With r2SCAN, we obtain for La(SeO3)F (space group P21/c) a shear modulus G of 26.1 GPa, a modulus of elasticity of 68.8 GPa, a ν of 0.32, a crystal density of 5.19 g cm⁻³, a bulk modulus (K) of 62.2 GPa and an AU of 0.95.